MoWTi₂O₈ (space group Cm) | LDA | formation enthalpy -2.85 eV atom⁻¹
In2B4N5As (space group P3m1) | PBE+D3 (remark: doubtful: the k-mesh, or the interpolation on it, may be too coarse) | DOS near E_F (about ±0.4 eV) 0.198 states/eV per atom
SnGeC14 (space group P-4m2), -1% biaxial strain in the (001) plane | PBE | V/N 7.6 Å3/atom
FeTaSe₄, freestanding sheet | PBE | lowest zone-center optical phonon frequency (negative if imaginary) 104.1 cm^-1
MgZn₃O₄ (space group Pmm2), biaxial ε_∥ = -3%, (001) plane | BLYP | V/N 12.5 Å3/atom
silver tellurite (space group C2/m) | r2SCAN+D4 | calculated minimum direct band gap 1.248 eV
orthorhombic Ca2Si (space group Pnma), +5.4% shear strain between [100] and [010] | PBE+D3(BJ) | lowest zone-center optical phonon frequency (negative if imaginary) 94.79 cm^-1
Mo₄Te₃ (space group R-3m) | PBE+D3(BJ) | V/N 19.0 Å3/atom
Ga5AsSb4 (space group P4/mmm), on the lattice of In5AsSb4 | optB86b-vdW | DOS near E_F (about ±0.2 eV) 0.492 states/eV per atom
CuCo2O2S2 (space group Imma), +1% uniaxial strain along [001], other dimensions held | SevenNet-0 (machine-learned potential) (remark: doubtful: it relaxed to a cell whose proportions differ from the given one's by over 8%) | total energy per atom referenced to zero strain 0.556 meV/atom | uniaxial normal stress (compression negative) 1.478 GPa
HfTi₃Si₄ (space group Pmmm), biaxial ε_∥ = -1%, (010) plane | PBEsol | DOS near E_F (about ±0.2 eV) 0.533 states/eV per atom | mean biaxial stress (tension positive) -2.775 GPa
Ga₅Te₃S₂ (space group I4/mmm), under 1 GPa | PBE+D3(BJ) | lattice constant a 3.949 angstrom | unit-cell edge length c 28.08 angstrom | mass per unit volume 6.035 g/cm³ | average nearest-neighbour interatomic distance 2.642 angstrom | shortest bond length from Te to its first coordination sphere 2.792 angstrom | longest Te–neighbour distance in the first coordination sphere 2.834 angstrom
Ta₂WMoC₄ (space group Amm2), biaxial ε_∥ = +3%, (010) plane | PBEsol | V/N 11.3 Å3/atom
Ge₃Hf₃N₈ (space group P-6) | PET-OMat-S (machine-learned potential) | lowest zone-center optical phonon frequency (negative if imaginary) -150.6 cm^-1
Na3As (space group P63/mmc) | PBE0 | calculated minimum direct band gap 1.414 eV
Li3CaMnAs3 (space group R-3) | PBE (remark: doubtful) | electron effective mass m* 1.34 m0